Computed values

In2AlP2As in No. 156, neutral vacancy on the indium sublattice (V_In) (next to 1 As and 3 P), supercell of 24 atoms
functional: r2SCAN meta-GGA
remark: doubtful
calculated widest gap near the Fermi level: 1.197 eV

Ga5PAs4 in R3m, (11-20) surface, 4.0 Å film
functional: GGA-PBEsol
electron affinity: 3.73 eV